First-principles data

rev-vdW-DF2 run on In2MnCuF6 in Fm-3m finished: electronic density of states near the Fermi level (within about 0.2 eV) = 0.198 states/eV per atom, spin polarisation in the vicinity of the Fermi level = 100 %, largest atomic spin magnetic moment = 4.146 μ_B
HSE12s run on Zr2CuB2 in Cmmm finished: electronic density of states near the Fermi level (within about 0.2 eV) = 0.396 states/eV per atom